Calculated properties

[GGA-PBEsol] Sn4CuPd2 [R-3m, no. 166], at 1 GPa: N(E) within ~0.2 eV of E_F = 0.361 states/eV per atom